We ran HSE06 ΔSCF on r²SCAN+rVV10 geometries on a C atom (in C6H10; bonded to 2 C, and to Si of the surface) of reacted 3-hexyne (turned into C7H13 (with CH3 from the slab, on Si)) on non-crystalline SiO2 carrying 4.1 Si-CH3 terminations per nm² of surface (coverage 0.69 per nm²) (remark: not checked against measurements; one small patch, and a learned potential made the glass; other products may be lower) and found that its core-level C 1s binding-energy shift (relative to C bonded to 2 C in gaseous hexyne) is -1.24 eV.